DFT results

crystal  space group  system  functional  remark  result
silyl-transfer reaction ZrF₄ + Si₂H₆ → Zr(SiH₃)F₃ + SiH₃F in the gas phase  -  -  ωB97M-V//ωB97X-D3(BJ)  -  Eckart tunneling correction factor for the highest transition state at 100 °C 1; Eckart tunneling correction factor for the highest transition state at 200 °C 1; Eckart tunneling correction factor for the highest transition state at 300 °C 1; Eckart tunneling correction factor for the highest transition state at 400 °C 1
a-In-Zn-O (cation ratio In:Zn = 5:1)  -  O atom (bonded to 4 In; 2.77 Å from the defect) at interstitial H (charge +1; as a hydroxyl; nearest metals In at 2.5 Å, In at 2.7 Å, In at 2.8 Å, In at 2.8 Å and In at 2.9 Å)  r2SCAN meta-GGA  such values missed their lab check; a learned potential made the glass  ¹⁷O quadrupole coupling constant (C_Q) -2.03 MHz; η_Q 0.59
amorphous SiBCN with 8% H (modelled as Si28B24N54C8H10)  -  reaction Si-N + H2O → Si-OH + H-N of one molecule with one Si-N bond, at one 1.84 Å bond picked for a low transition state, with the attacked Si bonded to 4 N, and the leaving N to 3 Si at angles of 108° and 129° to the bond  r2SCAN on r2SCAN+rVV10 geometries  barely checked against measurements; the glass is a bond-switching model; this glass's gap and easiest reactions may be those of defects; probably about 0.2 eV too low, to judge by coupled cluster on molecules  E_TS (vs. free gas + empty glass) -0.14 eV; activation energy relative to the molecule's lowest-energy state next to the bond 0.57 eV
aqueous cleavage of the Si-O bond of SiH-O at a corner of the cage Si4O6, whose other corners bear H (a cluster model of hydrogen silsesquioxane) by OH⁻  -  with 3 extra explicit water molecules and 1 M etchant, via an associative route  ωB97M-V/SMD//B3LYP-D4  this method missed its lab check; rough, as its top isn't a saddle  ΔG‡ at 25 °C (maximum rise in G from the reactants or any prior minimum) 43.5 kJ/mol; log10 k (Eyring, per bond, k in s⁻¹, 25 °C, 1 M etchant) 5.2; log10 k_Eyring (second order, per bond, k in L mol⁻¹ s⁻¹, dilute limit, 25 °C) 5.2
Si₂₇C₁₈O₄₅H₅₄ model of porous organosilicate glass (SiCOH) with two methyls for every three silicon atoms  -  one CO2 molecule, diffusion bottleneck in a single cell, its center 2.39 Å from the closest atom of the guest-free glass, closest contact d(O–H) = 2.54 Å  PBE0-D3(BJ) on r2SCAN+rVV10 geometries  not checked against measurements; the glass is a bond-switching model; the gas only turns or shifts at the saddle; a lower path may be missing; the top is approximate, as no saddle converged  E_a for permeation (highest transition state on the easiest route through the glass vs. the free gas) -0.18 eV; migration barrier from the lowest-energy site to the highest saddle point on the most favorable path through the glass 0.16 eV
(0001) face of beta-Si₃N₄ bearing 6.0 NH₂ and 6.0 NH species per square nanometre  -  O atom (in C9H21O3Ti; bonded to C and Ti; one of 3 alike) of the adsorbed product of the step N-H* + Ti(OiPr)4 → N-Ti(OiPr)3* + iPrOH, adsorbed at an areal density of 0.67/nm²  PBEsol ΔSCF on r2SCAN+rVV10 geometries  not checked against measurements; the product may have lower forms  core-level O 1s binding-energy shift (relative to O bonded to C and Ti in gaseous Ti(OiPr)4) -1.13 eV
Ni diffusion along the Σ5 (210)[001] symmetric tilt grain boundary in fcc Cu  -  -  DFT (PBEsol)  the same calculation in r2SCAN missed its lab check; may depend on the cell's width  total activation energy for diffusion along [001] 0.93 eV; activation energy in the easiest direction minus the bulk value -1.46 eV; Q_gb − Q_v + E_seg (minimum over directions, E_seg < 0 for segregation) -1.45 eV
gamma AlTi  -  r2SCAN lattice parameters and atomic positions  r2SCAN meta-GGA  -  ballistic-limit conductance per cross-sectional area, current crossing the (001) plane 0.707 ×10¹⁵ S/m²; ballistic-limit conductance per cross-sectional area, current crossing the (100) plane 0.838 ×10¹⁵ S/m²; ballistic-limit conductance per cross-sectional area, current crossing the (110) plane 0.852 ×10¹⁵ S/m²; ballistic-limit conductance per cross-sectional area, current crossing the (101) plane 0.838 ×10¹⁵ S/m²; ballistic-limit conductance per cross-sectional area, current crossing the (111) plane 0.853 ×10¹⁵ S/m²
hydroxylated wurtzite ZnO(0001) (5.6 bridging OH nm⁻²)  -  reaction O-H* + SiMe3(NMe2) → O-SiMe3* + HNMe2 (first ligand exchange), 1.08 nm² surface cell  rev-vdW-DF2//r2SCAN+rVV10  r2SCAN+rVV10 missed its lab check on barriers; a higher saddle may lie on the way; the polar slab has an unscreened field  E_TS relative to separated reactants 0.21 eV; energy barrier of the reverse surface reaction, from adsorbed products 1.50 eV
low-density a-InGaZnO₄ model with ρ = 5.53 g·cm⁻³  -  O atom (bonded to 1 In and 2 Ga at 1.85 to 2.18 Å), pristine structure from quench run 4  HSE06 on r2SCAN geometries  such values missed their lab check; a learned potential made the glass  ¹⁷O quadrupole coupling constant (C_Q) 5.40 MHz
dried amorphous SiO₂ surface exposing strained Si sites (free OH density 1.4 nm⁻²)  -  reaction [C4H9S]* + Hf(NMe2)4 → NMe2* + [C4H9S]Hf(NMe2)3 (Hf(NMe2)4 = tetrakis(dimethylamido)hafnium) at a full inhibitor layer of butanethiol (bound by BuSH → C4H9S* + H*; 0.7 per nm²), 1.45 nm² slab cell, gas phase at 10 Pa  transition-state theory on ωB97M-V//r2SCAN+rVV10  not checked against measurements; an unconfirmed saddle; one patch of a glass that a learned potential made; the separated products may be too high; the slab has a lower form; with estimated vibrations  log10 of the net turnover frequency in s⁻¹ at 150 °C, neglecting competing reactions -8.7; log10 of the net turnover frequency in s⁻¹ at 250 °C, neglecting competing reactions -4.8; log10 of the net turnover frequency in s⁻¹ at 350 °C, neglecting competing reactions -4.9
the reaction HCOOH* → COOH* + H* on Ru(0001) precovered with 1.9 (EtCp) per nm²  -  1.59 nm² cell  RPBE//rev-vdW-DF2  -  activation energy from the adsorbed reactant 0.83 eV; activation barrier for the back reaction starting from separately adsorbed products 1.33 eV
ruthenium adatom on the aluminum-terminated RuAl(100) surface  -  -  r2SCAN+rVV10//rev-vdW-DF2  the same calculation in rev-vdW-DF2 missed its lab check  formation energy referenced to solid Ru 1.83 eV
Al₇ScN₈  Cm, no. 8  point defect Tiᵢ, chemically ordered alloy, growth conditions giving the lowest formation energy, Δμ(Ti) = -0.99 eV with respect to elemental Ti  r2SCAN with HSE06 band edges  a lower state may be missing; the host itself is unstable; the chemical potentials are unsure; not checked against measurements  formation energy with the Fermi level at midgap 4.71 eV
α-Al₂O₃  -  point defect Feᵢ, charge -1, spin 1/2, about C1 symmetry, nucleus: Al with 6 O at 1.84 to 1.98 Å and 1 Fe at 2.26 Å, 2.26 Å from the atom with the most spin  r2SCAN on HSE06 geometries  this charge is never the stable one  ²⁷Al C_Q -9.01 MHz; local spin population from Voronoi analysis 0.002 electrons
a free-standing (111) film of 5 cation layers cut from cubic P-43m ZrO2  -  with 2 H2O taken up on each face per 45 Å² cell  r2SCAN+rVV10  not checked against measurements; the film left that phase as it relaxed, and what it became depends on the search; sensitive to the arrangement of H  mean bond distance of OH bridging 3 cations on the side with the lower vacuum level 2.42 angstrom; avg. Bader charge of 3-fold cation-coordinated OH on the slab face with lower E_vac -0.72 e; ⟨d(H₂O–cation)⟩ for H₂O bound to 1 cation (lower-vacuum-level surface) 2.32 angstrom; average Bader charge q(H₂O) at sites with 1 nearest-neighbour cation on the face of lower vacuum level 0.01 e
substrate-free Hf₀.₅Zr₀.₅O₂ film 8 cation layers thick, cut parallel to the (112) plane of the tetragonal P42/nmc crystal  -  Miller indices referred to a 3.6 × 3.6 × 5.2 Å cell, alternating Hf and Zr planes, under -1.5% biaxial strain, clean surfaces  r2SCAN on r2SCAN+rVV10 geometries  not checked against measurements  surface energy (mean of both faces, relative to the equally strained crystal) 1.69 J m-2; energy difference ΔE relative to the undeformed monoclinic (P21/c) bulk crystal 602.8 meV per cation; ΔE_bulk of the parent crystal at the same strain vs. the strain-free m-phase (P21/c) 133.3 meV per cation; magnitude of the vacuum potential step across the slab 0.06 eV
Mo₂N  I4₁/amd, no. 141  freestanding 0.64-nm-thick (100)-oriented thin film, 3 monolayers  PBEsol + non-self-consistent spin-orbit coupling on rescaled r2SCAN geometries  -  g(E_F), electronic density of states per atom at the Fermi level 0.857 states/(eV atom)
C₂H₂* → 2 CH* on B-precovered Rh(111) (23.8 B/nm²)  -  surface cell area 1.01 nm²  harmonic transition-state theory on RPBE//rev-vdW-DF2  the surface itself rearranges; the layer rearranges into a lower form than its reference; the layer has a lower arrangement that the search missed; counts from the reactant's rearranged layer; the top may be too high, as its layer is in a higher form than the reactant's  decadic logarithm of the forward rate coefficient in s⁻¹ at 200 °C -1.0; decadic logarithm of the forward rate coefficient in s⁻¹ at 300 °C 1.4; decadic logarithm of the forward rate coefficient in s⁻¹ at 400 °C 3.1; base-10 logarithm of the per-site reverse rate constant in s⁻¹ at 300 °C and unit coverages 0.1
the gas-phase ion-pair formation e⁻ + SeO(OH)2 → Se(OH)2⁺ + O⁻ + e⁻  -  -  CCSD(T)//ωB97X-D3(BJ)  not checked against measurements  thermochemical threshold at 0 K 11.57 eV
N impurity at the Σ9 (221)[11̄0] symmetric tilt grain boundary in body-centered cubic Mo  -  solute coverage of one atom per 0.89 nm²  DFT (PBEsol)  only its sign in r2SCAN was checked against measurements  Rice-Wang strengthening energy per solute atom (positive = strengthening, negative = embrittling), solute in its most stable site on either fracture surface 0.09 eV
aqueous-phase attack of the HF₂⁻ ion that cleaves the Si–N bond of SiH(OH)₂-NHSiH₃ (a cluster representing silicon nitride)  -  with 3 extra explicit water molecules and 1 M etchant, via an associative route  ωB97M-V/C-PCM//B3LYP-D4  this method missed its lab check; the change with temperature is unreliable; ωB97M-V's Si-N barriers are far below those from measured etch rates  log10 k (Eyring, per bond, k in s⁻¹, 80 °C, 1 M etchant) 2.2
interstitial H in amorphous In-Ga-Zn oxide (In:Ga:Zn = 1:2:1)  -  charge -1, as a hydroxyl whose O is bonded to Ga at 1.93 Å, In at 2.33 Å, with the next O 1.82 Å from H  r2SCAN meta-GGA  a learned potential made the glass; this method's wavenumbers just missed their lab check  harmonic O-H stretching frequency 3485 cm-1; interatomic distance of the O–H bond 0.975 angstrom; Bader charge of H 0.60 e
rutile TiO₂  -  point defect Ga(Ti), charge 0, spin 1/2, about C1 symmetry, nucleus: O with 3 Ti at 1.92 to 2.01 Å, 2.74 Å from the atom with the most spin, mean of 2 alike  r2SCAN on HSE06 geometries  in a test radical the isotropic part was over 25% off the all-electron value  ¹⁷O hyperfine coupling (A_xx + A_yy + A_zz)/3 -4.30 MHz; A_dip(¹⁷O) (A∥ = A_iso + 2A_dip) -4.61 MHz